Computed values

1. tetragonal Ni3RhAg2Cu6 [I4mm, #107]: HSE (remark: doubtful: it includes the strain energy of another functional's geometry) enthalpy of mixing ΔH_mix from the P4/mmm end members Rh2AgCu3 and Ni2AgCu3 -76.43 meV atom⁻¹